Compound  Space group  System  Theory  Remark  Result
cubic PtAl2  Fm-3m  free-standing (110) slab, 0.21 nm thick,, 1 monolayer, 300 K, transport along [1-10]  RPBE on rescaled r2SCAN geometries  not checked against measurements  ballistic conductance per width (Fermi level shifted by -0.2 eV) 2.45 G₀/nm; ballistic conductance per width (Fermi level shifted by -0.1 eV) 2.91 G₀/nm; ballistic conductance per width (Fermi level shifted by +0.1 eV) 3.62 G₀/nm; ballistic conductance per width (Fermi level shifted by +0.2 eV) 4.01 G₀/nm
hexagonal Al3Ir  P63/mmc  free-standing (11-20) slab, 0.85 nm thick,, at 300 K, for charge transport in the [0001] direction in a slab of 4 atomic planes  RPBE on rescaled r2SCAN geometries  not checked against measurements  ballistic conductance per width 3.13 G₀/nm; ballistic conductance per cross-sectional area 0.281 ×10¹⁵ S/m²; ratio to the bulk's ballistic conductance per area 0.745; ratio to the bulk's conductivity (at the same constant relaxation time) 0.535